Calculated properties

| compound | symmetry | system | theory | remark | result |
|---|---|---|---|---|---|
| initially bare GaAs(110), after adsorbing 4.4 H per nm² | - | 1.35 nm² cell | r2SCAN+rVV10 | this method missed its lab check on level shifts | VBM of the upper half of the slab vs. vacuum -5.04 eV; E<sub>LUMO</sub> − E<sub>vac</sub> for the upper half of the slab -3.62 eV |
| Ni on an Al site at the Σ3 (112)[1-10] symmetric tilt grain boundary of L1_2-ordered Al<sub>3</sub>Sc | - | 1 solute atom per 1.64 nm² | r2SCAN meta-GGA | not checked against measurements | segregation energy at the most stable site, relative to a substitutional site in bulk Al<sub>3</sub>Sc (negative = favorable segregation) -0.21 eV |
| amorphous In-Ga-Zn oxide (In:Ga:Zn = 2:1:3) | - | O atom (bonded to 1 In, 1 Ga and 2 Zn at 1.85 to 2.32 Å), defect-free, quenched sample 6 | HSE06 on r2SCAN geometries | such values missed their lab check; a learned potential made the glass | ¹⁷O quadrupole coupling constant (C_Q) 2.87 MHz |
| HfC | Fm-3m | Cr dissolved, chemical potentials bounded by the elemental phases or spontaneous vacancy formation, competing compounds not considered | optB86b-vdW on r2SCAN geometries | not checked against measurements | equilibrium activation energy for diffusion by the interstitial mechanism, relative to its most stable site (Hf-rich limit) 5.43 eV; equilibrium activation energy for diffusion by the interstitial mechanism, relative to its most stable site (C-rich limit) 6.85 eV |
| gas-phase formation of WH<sub>2</sub>(O)F<sub>2</sub> and AlH<sub>2</sub>F from WH(O)F<sub>3</sub> and AlH<sub>3</sub> via ligand exchange | - | - | PW6B95-D3(BJ)//ωB97X-D3(BJ) | not checked against measurements | 298 K reaction enthalpy -71.0 kJ mol⁻¹ |
| O vacancy with added 2 H near the interface of SiO2 on Si(001) (model 3) | - | 1.8 Å deep in a-SiO<sub>2</sub>, measured from interface 1 | HSE06 hybrid DFT | one site in one model; its depth differs with its charge; not checked against measurements | total energy gain from adding 2 free H atoms, charge state 0 throughout 5.17 eV; binding energy relative to 2 free H atoms (positive if bound), Fermi level at the VBM of Si 5.17 eV; binding energy relative to 2 free H atoms (positive if bound), Fermi level at mid-gap of Si 5.17 eV; binding energy relative to 2 free H atoms (positive if bound), Fermi level at the CBM of Si 5.17 eV |
| amorphous In-Ga-Zn oxide (In:Ga:Zn = 3:1:1) | - | In atom (bonded to 6 O; 2.63 Å from the defect) at interstitial H (charge +1; as a hydroxyl; nearest metals In at 2.5 Å, Ga at 2.6 Å, Zn at 2.6 Å, In at 2.6 Å and In at 2.7 Å) | LAK on r2SCAN geometries | such values missed their lab check, which had only other elements; a learned potential made the glass | QCC C_Q for In-115 -248 MHz |
| Ga<sub>2</sub>O<sub>3</sub> in the amorphous phase | - | Ga atom (bonded to 5 O; 3.28 Å from the defect) at an O vacancy holding one H (charge -1; as H on metal; the missing O was bonded to 3 Ga; nearest metals Ga at 1.7 Å, Ga at 1.7 Å, Ga at 2.0 Å, Ga at 3.3 Å and Ga at 3.3 Å) | r2SCAN meta-GGA | such values missed their lab check; a learned potential made the glass; metals trap two of the electrons | ⁷¹Ga NMR quadrupolar coupling parameter C_Q -13.6 MHz; electric field gradient asymmetry parameter 0.69 |